Computed values

ωB97M-V/SMD//B3LYP-D4 with 12 explicit outer waters run on [Ru(NH3)4(OH)(H2O)]²⁺ in aqueous solution, octahedral, doublet finished: sum of IAO charges on the outer-shell water molecules = 0.20 e